First-principles data

Calculations on ZnGaPS [R3m] with GW (G0W0 from r²SCAN) yield a computed minimum vertical gap between the valence and conduction bands of 3.04 eV, a quasiparticle residue at the top of the valence band of 0.78, a CBM quasiparticle weight Z of 0.80, a computed band-gap energy (incl. SOC) of 3.00 eV and a computed smallest direct gap including spin–orbit coupling (SOC) of 3.02 eV.
With HSE06 hybrid DFT, we obtain for CsRbTiO3 [C2/c] a computed minimum vertical gap between the valence and conduction bands of 5.38 eV and a computed band-gap energy (incl. SOC) of 5.38 eV.
With HSE06 hybrid DFT, we obtain for AgCu(BF4)2 [P-3m1] a computed minimum vertical gap between the valence and conduction bands of 3.35 eV and a computed band-gap energy (incl. SOC) of 3.29 eV.
With HSE06 hybrid DFT, we obtain for CrSbO4 [I-4m2] a computed minimum vertical gap between the valence and conduction bands of 3.21 eV and a computed band-gap energy (incl. SOC) of 3.05 eV.
With HSE06 hybrid DFT, we obtain for CsCuRhF6 [Imma] a computed minimum vertical gap between the valence and conduction bands of 3.27 eV.
Calculations on CsYFeCl6 [C2] with HSE06 hybrid DFT yield a computed minimum vertical gap between the valence and conduction bands of 3.86 eV.
With HSE06 hybrid DFT, we obtain for Sr6AsN2I3 [C2/m] a computed minimum vertical gap between the valence and conduction bands of 2.56 eV, a computed band-gap energy (incl. SOC) of 2.53 eV and a computed smallest direct gap including spin–orbit coupling (SOC) of 2.53 eV.
Calculations on K5PuF9 [Cmc21] with r²SCAN+U yield a computed minimum vertical gap between the valence and conduction bands of 2.67 eV and a computed band-gap energy (incl. SOC) of 2.54 eV.
With HSE06 hybrid DFT, we obtain for GaPO3S [P1] a computed minimum vertical gap between the valence and conduction bands of 5.32 eV and a computed band-gap energy (incl. SOC) of 5.16 eV.
With HSE06 hybrid DFT, we obtain for Rb2HgTiS4 [Fddd] a computed minimum vertical gap between the valence and conduction bands of 3.07 eV, a computed band-gap energy (incl. SOC) of 3.03 eV and a computed smallest direct gap including spin–orbit coupling (SOC) of 3.07 eV.
Calculations on AgCuMnCl6 [P-31c] with HSE06 hybrid DFT yield a computed minimum vertical gap between the valence and conduction bands of 0.26 eV.
With r2SCAN meta-GGA, we obtain for Cs4BaV6O18 [R3c] a computed minimum vertical gap between the valence and conduction bands of 3.45 eV.
Calculations on K2Cu(SO4)2·6H2O [P2_1/c] with HSE06 hybrid DFT yield a computed minimum vertical gap between the valence and conduction bands of 4.53 eV.
With HSE06 hybrid DFT, we obtain for BiCdCl [Cm] a computed minimum vertical gap between the valence and conduction bands of 1.11 eV, a computed band-gap energy (incl. SOC) of 0.28 eV and a computed smallest direct gap including spin–orbit coupling (SOC) of 0.38 eV.
With HSE06 hybrid DFT, we obtain for La2MgNbO6 [R-3] a computed minimum vertical gap between the valence and conduction bands of 2.05 eV.
Calculations on BaZrMoN4 [P2_1/m] with HSE06 hybrid DFT yield a computed minimum vertical gap between the valence and conduction bands of 2.65 eV and a computed band-gap energy (incl. SOC) of 2.65 eV.
With HSE06 hybrid DFT, we obtain for Ni2O(PO4) [Pnma] a computed minimum vertical gap between the valence and conduction bands of 0.26 eV.
Calculations on pyrochlore Lu2Ge2O7 with HSE06 hybrid DFT yield a computed minimum vertical gap between the valence and conduction bands of 5.49 eV and a computed band-gap energy (incl. SOC) of 5.24 eV.
With HSE06 hybrid DFT, we obtain for Y3CuSe6 [P2_1/m] a computed minimum vertical gap between the valence and conduction bands of 1.47 eV and a computed band-gap energy (incl. SOC) of 1.46 eV.
With HSE06 hybrid DFT, we obtain for SrGeTeO6 [P-31c] a computed minimum vertical gap between the valence and conduction bands of 5.26 eV, a computed band-gap energy (incl. SOC) of 5.15 eV and a computed smallest direct gap including spin–orbit coupling (SOC) of 5.25 eV.
With HSE06 hybrid DFT, we obtain for Tl2CdNpCl8 [P2/m] a computed minimum vertical gap between the valence and conduction bands of 2.72 eV.
With HSE06 hybrid DFT, we obtain for CoSc2IrO8 [Cmmm] a computed minimum vertical gap between the valence and conduction bands of 0.48 eV.
Calculations on PuWO6 [R-3] with HSE06 hybrid DFT yield a computed minimum vertical gap between the valence and conduction bands of 2.20 eV.
With HSE06 hybrid DFT, we obtain for Y2CrN4 [P2_1/m] a computed minimum vertical gap between the valence and conduction bands of 2.31 eV and a computed band-gap energy (incl. SOC) of 2.21 eV.
Calculations on TlLu(CO3)2 [C2/c] with HSE06 hybrid DFT yield a computed minimum vertical gap between the valence and conduction bands of 5.99 eV, a computed band-gap energy (incl. SOC) of 5.49 eV and a computed smallest direct gap including spin–orbit coupling (SOC) of 5.68 eV.
Calculations on UHCl2 [P6_3/mmc] with HSE06 hybrid DFT yield a computed minimum vertical gap between the valence and conduction bands of 2.70 eV.
Calculations on C18H38N4O8 [P-1] with HSE06 hybrid DFT yield a computed minimum vertical gap between the valence and conduction bands of 6.77 eV and a computed band-gap energy (incl. SOC) of 6.70 eV.
With HSE06 hybrid DFT, we obtain for Cs3Ca2Br7 [I4/mmm] a computed minimum vertical gap between the valence and conduction bands of 5.82 eV and a computed band-gap energy (incl. SOC) of 5.56 eV.
With HSE06 hybrid DFT, we obtain for LaAg(SeO4)2 [P-3m1] a computed minimum vertical gap between the valence and conduction bands of 4.62 eV and a computed band-gap energy (incl. SOC) of 4.55 eV.
With HSE06 hybrid DFT, we obtain for HgSiF6 [R-3] a computed minimum vertical gap between the valence and conduction bands of 5.54 eV, a computed band-gap energy (incl. SOC) of 5.17 eV and a computed smallest direct gap including spin–orbit coupling (SOC) of 5.42 eV.
With HSE06 hybrid DFT, we obtain for C4H9NO4S [Pc] a computed minimum vertical gap between the valence and conduction bands of 5.65 eV and a computed band-gap energy (incl. SOC) of 5.45 eV.
With HSE06 hybrid DFT, we obtain for KHgI [P4/nmm] a computed minimum vertical gap between the valence and conduction bands of 1.98 eV, a computed band-gap energy (incl. SOC) of 0.91 eV and a computed smallest direct gap including spin–orbit coupling (SOC) of 1.91 eV.